Simulation summary

| Compound | Symmetry | System | Functional | Remark | Result |
|---|---|---|---|---|---|
| low-density amorphous InGaZnO4 (4.75 g/cm³) | - | O atom (bonded to 2 In and 1 Zn at 1.93 to 2.18 Å), no defects, quench #3 | LAK on r2SCAN geometries | such values missed their lab check; a learned potential made the glass; the sign means little, as η is near 1 | oxygen-17 quadrupolar coupling C_Q -3.81 MHz |
| surface reaction CHC(O)CHCO_ads → CC(O)CHCO_ads + H_ads on single-crystal Ru(10-11) | - | - | optB88-vdW//rev-vdW-DF2 | not checked against measurements | reaction energy at infinite separation of the adsorbed species -0.28 eV |
| wurtzite GaN with 16.7% Mg and 16.7% Zr on the cation sublattice | - | (0001) film, 0% biaxial strain, one Ga32Mg8Zr8N48 SQS | r2SCAN+rVV10 | not checked against measurements | a 3.287 Å; c lattice parameter 5.208 Å |
| iridium | Fm-3m | free-standing 1.78 nm thick (111) film, 8 atomic planes, ordered array of 7.8 H adatoms per nm² on the upper surface, at 300 K, current flow in the [10-1] direction | PBEsol + non-self-consistent spin-orbit coupling on rescaled r2SCAN geometries | not checked against measurements | ballistic-limit G/W 30.0 G₀/nm; ballistic Landauer conductance per cross-sectional area G/A 1.31 ×10¹⁵ S/m²; ratio of ballistic conductance per cross-sectional area to that of the bulk 0.675; conductivity ratio σ/σ_bulk assuming equal, constant relaxation times 0.481; fraction of the adsorbate-free film's ballistic conductance along the same lattice direction 0.794 |
| hydroxylated (101) face of α-cristobalite (SiO2) bearing 4.9 Q³ silanols per nm² | - | etch step (*O)3Si(SH) + HF(g) + H2O(g) → (*O)3SiF + H2O(g) + H2S(g) (HF replacing SH, with H2O as the proton's relay), cell area 1.63 nm² | r2SCAN+rVV10 | - | newly formed Si–F bond distance in the product state 1.58 Å |
| gas-phase reaction AlMeCl2(SMe2) → AlMeCl2 + Me2S | - | - | a collision-limit estimate on r2SCAN-D4//PBE0-D3(BJ) | not checked against measurements | upper-limit estimate of log10(k_∞ / s⁻¹) at T = 200 °C 6.4; upper-limit estimate of log10(k_∞ / s⁻¹) at T = 300 °C 8.4; upper-limit estimate of log10(k_∞ / s⁻¹) at T = 400 °C 9.8 |
| amorphous In-Ga-Zn-O (In:Ga:Zn = 10:1:1) | - | In atom (bonded to 6 O; to 5 O without the defect; 2.68 Å from the defect) at interstitial H (charge -1; as a hydroxyl; nearest metals Zn at 2.5 Å, In at 2.6 Å, In at 2.7 Å, In at 3.4 Å and In at 3.6 Å) | r²SCAN | not checked against measurements; a learned potential made the glass; it may ionize in a larger cell; metals trap two of the electrons, and in HSE06 such forms are almost never as stable as charge +1; includes a lasting rearrangement of the glass; without the cell's charged background, about 0.2 eV higher per unit of positive charge; with the core hole its sign may differ | In 1s binding energy shift in the initial-state approximation, relative to the In mean in the pristine film 0.12 eV; initial-state chemical shift of the In 1s XPS binding energy from the same atom's defect-free value 0.28 eV |
| O3≡Si• dangling bond near the SiO2/Si0.5Ge0.5(001) interface, with the Si0.5Ge0.5 pseudomorphically strained to Si | - | 3.2 Å from interface 2 on the amorphous SiO2 side | HSE06 | one site in one model; one charge is only metastable; this method missed its lab check | trap energy E_T − E_V for the +1/0 transition, with respect to the Si0.5Ge0.5 valence band -0.44 eV; E_C − E_t (+1/0, Si0.5Ge0.5) 1.18 eV; (+1/0) charge transition level above the VBM of amorphous SiO2 4.04 eV; depth of the (+1/0) defect level below the conduction band edge of amorphous SiO2 3.43 eV; trap energy E_T − E_V for the 0/-1 transition, with respect to the Si0.5Ge0.5 valence band 0.96 eV; E_C − E_t (0/-1, Si0.5Ge0.5) -0.22 eV |
| Rh | Fm-3m | Ni on Rh's site at the 1/2⟨110⟩ 60° dislocation, Burgers vector 1/2⟨110⟩, line along ⟨110⟩, glide plane (111), one defect per 8.0 Å of line | GGA-PBEsol | - | Ni nearest-neighbour distance at the dislocation core 2.5 Å; Loewdin partial charge of the nickel atom at the dislocation core 0.41 e; distance of the lowest-energy site from the dislocation core centre 3.0 Å; Voronoi excess volume of its most favourable core site before segregation -2.5 % |
| a-Si3N4 with 4.3×10¹⁴ cm⁻² NH2 and 4.3×10¹⁴ cm⁻² NH versus a-SiO2 with 4.1×10¹⁴ cm⁻² OH | - | initial uptake of HfCl4 after the inhibitor bis(dimethylamino)dimethylsilane (100 Pa; a full layer wherever it stays), p_precursor = 10 Pa | transition-state theory on HSE06-D3(BJ)//r2SCAN+rVV10 (no better than guessing on published processes) | r2SCAN+rVV10 missed its lab check on sticking probabilities; first steps on ideal surfaces, not a film's selectivity; one patch of a glass that a learned potential made; the slab has a lower form; this approach missed its lab check on selectivity; uptake on Si3N4 may be too high; uptake on SiO2 is rough | log10 of the relative uptake rate, Si3N4 vs. SiO2, at 150 °C 0.0; log10 of the relative uptake rate, Si3N4 vs. SiO2, at 250 °C 0.2; log10 of the relative uptake rate, Si3N4 vs. SiO2, at 350 °C 0.7 |
| 4H-silicon carbide | P6_3mc | selenium substitutional on carbon, 4H phase, 1×10²⁰ cm⁻³ defects on C h sites, charge state +2, without free-carrier scattering, orientationally averaged | r2SCAN + T-matrix and Boltzmann transport | this method missed its lab check on dopants that give free carriers; the defect's scattering is probably a little low | phonon thermal conductivity at room temperature with defect-induced force-constant changes but no mass difference 314 W/m-K |
| N_O in amorphous In-Ga-Zn-O (In:Ga:Zn = 3:1:1) | - | on the oxygen site formerly bound to gallium at 1.86 Å, zinc at 2.06 Å and indium at 2.34 and 2.48 Å | r²SCAN | a learned potential made the glass; not checked against measurements, and a related check on crystals missed; the RPA puts such levels lower in energy; one site in one model | (-1/+1) transition level below the conduction band 0.14 eV |
| amorphous TiO2 with 4.1 OH per nm² | - | reaction O-H* + Ru(EtCp)2 → O-Ru(EtCp)* + EtCpH (Ru(EtCp)2 = bis(ethylcyclopentadienyl)ruthenium) at a full inhibitor layer of aniline (bound by aniline + OH* → C6H6N* + H2O; 2.7 per nm²), less one molecule per cell,, 1.46 nm² cell, gas at 10 Pa | transition-state theory on optB88-vdW//r2SCAN+rVV10 | not checked against measurements; one patch of a glass that a learned potential made; the separated products may be too high; with estimated vibrations | activation energy from the local Arrhenius slope for gaseous product desorption at 250 °C 1.07 eV; log10 of the rate coefficient for desorption of the gaseous product in s⁻¹ at 250 °C 7.9 |
| ScNiSi3 | Cmmm | r²SCAN geometry, c < a < b setting | r²SCAN | - | product of bulk resistivity and electron mean free path for current along a, with constant mean free path 14.3 ×10⁻¹⁶ Ω m²; ρλ along the b axis at constant λ 47.1 ×10⁻¹⁶ Ω m²; c-axis ρ₀λ figure of merit in the constant-mean-free-path approximation 15.2 ×10⁻¹⁶ Ω m²; ρ_0λ from the directionally averaged conductivity in the constant-mean-free-path approximation 19.1 ×10⁻¹⁶ Ω m² |
| adlayer of tmeda on Co/Si-terminated CoSi(100) | - | 1.17 nm² cell, tmeda: tetramethylethylenediamine | rev-vdW-DF2 | not checked against measurements | mean adsorption energy per adsorbate at 0.9 per nm² (negative values mean binding) -2.02 eV; mean adsorption energy per adsorbate at 1.7 per nm² (negative values mean binding) -1.62 eV; mean adsorption energy per adsorbate at 2.6 per nm² (negative values mean binding) -1.18 eV |
| zinc-blende GeSi | F-43m | Pd on Ge's site, ordered model, neutral, 1e20 defects/cm³ | PBEsol (partly with r2SCAN force constants) + T-matrix and Boltzmann transport | the same calculation in r2SCAN missed its lab check; rough, as its electronic state depends on the k-points; the real, disordered material conducts heat much less well; the force constants are rough | lattice thermal conductivity at room temperature with defect scattering from the mass difference only 84.8 W/m-K; phonon thermal conductivity at room temperature with defect-induced force-constant changes but no mass difference 25.4 W/m-K |
| baddeleyite-type hafnium oxide | - | rhenium substitutional on hafnium, spin-polarized, total moment 2 μB at charge state -1 and 3 μB at charge state -2 | r²SCAN | a lower electronic state was found; one charge is never the lowest (negative U); the spin is unsure; the host also self-traps holes; such energies were too low in their lab check | vertical emission energy for radiative hole capture at charge state -2 2.19 eV |
| Mg at the Cu(111)/α-Al2O3(0001) coincidence interface with Al-terminated α-Al2O3 | - | substituting on the most open Cu site, one solute atom per 0.72 nm², matched at 13:4 surface cells, rotated by 13.9°, Al2O3 strained by -4.2% and -4.2% | r²SCAN | not checked against measurements; an idealized interface, with no sites tried inside the Al2O3; the cell's two interfaces act on each other across the thin layer; the solute relaxes over 1 Å off that site | segregation energy from substitutional solution in bulk copper (negative when the solute is bound) -1.11 eV |
| H-terminated Si0.75Ge0.25(001)-(2×1) apart from the reaction site, pseudomorphically strained to Si (−1.0%) | - | reaction Ge2H6(g) → GeH3* + GeH3* (dissociative adsorption) at the two atoms of one dimer (bare Si and bare Si), 2.36 nm² supercell | r2SCAN+rVV10 | one random arrangement of the alloy | ΔZPE_ads before reaction 0.01 eV; difference in zero-point energy between the product and the separated reactants (product minus reactants) 0.03 eV |
| dissociation of adsorbed MoOCl3 into adsorbed MoOCl2 and Cl on Mo/Si-terminated tetragonal MoSi2(110) | - | - | harmonic transition-state theory on r2SCAN+rVV10//rev-vdW-DF2 | the same calculation in rev-vdW-DF2 missed its lab check on barriers | log10 of the forward rate coefficient in s⁻¹ at 200 °C 9.9; log10 of the forward rate coefficient in s⁻¹ at 300 °C 10.4; log10 of the forward rate coefficient in s⁻¹ at 400 °C 10.8; log10 of the reverse rate constant in s⁻¹ at 300 °C, per site at unit coverages 11.0; log10 of the probability of reaction per surface impingement from the gas at 300 °C 0.0 |
| wurtzite Al0.75Sc0.25N with Si on 6.25% of the cation sites and compensating vacancies on 2.08% of the cation sites | - | (0001) film at -1% biaxial strain, one quasi-random Al32Sc12Si3N48 cell, single domain | r2SCAN+rVV10 | - | clamped-ion piezoelectric stress constant e33 -0.56 C/m²; ionic contribution to the piezoelectric coefficient e33 2.51 C/m²; clamped-ion elastic stiffness constant c33 415 GPa |
| gaseous Te(NH2)2 | - | - | PBE0-D3(BJ) | - | distance from the central Te to the ligand N atom 2.007 Å; IAO atomic charge at the Te centre 0.62 e; net atomic charge of the central tellurium atom by Bader partitioning 0.92 e |
| HfO2:Al (Pca2₁, 6.25% cation-site substitution, 1.56% of O sites vacant for charge balance) | - | (001) film with ε_xx = ε_yy = 0% in the film plane, one quasirandom Hf30Al2O63 supercell, monodomain, index 1 for the long axis, index 3 for the polarization direction relative to fluorite | r2SCAN+rVV10 | - | clamped-ion piezoelectric stress constant e33 0.55 C/m²; ionic contribution to the piezoelectric coefficient e33 -1.98 C/m²; clamped-ion elastic stiffness constant c33 461 GPa |
| amorphous In-Ga-Zn-O (In:Ga:Zn = 1:3:2) | - | Ga atom (bonded to 4 O; 3.42 Å from the defect) at an O vacancy (charge 0; the missing O was bonded to 1 In, 1 Ga and 2 Zn; nearest metals Ga at 1.4 Å, Zn at 1.4 Å, In at 2.5 Å, Zn at 2.7 Å and Zn at 3.4 Å) | r²SCAN | such values missed their lab check; a learned potential made the glass | C_Q(⁷¹Ga) 14.0 MHz; asymmetry η_Q of the quadrupole coupling tensor 0.10 |